ABC-type thermal ALD of Ir on Ir(111) (A = IrCl(CO)$_{3}$, B = O$_{2}$, C = NH$_{3}$), doses: 10 Pa for 2 s then 100 Pa for 10 s then 100 Pa for 10 s, with 5 s purges | a mean-field microkinetic model on optB88-vdW//rev-vdW-DF2 (worse than guessing on published processes) (remark: this model missed its lab check; the model has no sink for the precursor's carbon, so any that stays limits growth; unlimited, CVD-like growth from an endless supply of gas) | net Ir growth per cycle (300 °C): 41 atoms/nm²